First-principles data

ordered PbSnSeS0.5Te0.5 (No. 38) by r²SCAN+rVV10+SOC (remark: doubtful: the cell and its end members may not have kept one structure) -> enthalpy of mixing ΔH_mix from the Amm2 end members Pb2Sn2S3Te and Pb2Sn2Se3Te 5.253 meV atom⁻¹
ordered PbSnSe0.5STe0.5 (No. 38) by r²SCAN+rVV10 (remark: doubtful: the cell and its end members may not have kept one structure) -> enthalpy of mixing ΔH_mix from the Amm2 end members Pb2Sn2S3Te and Pb2Sn2Se3Te 3.932 meV atom⁻¹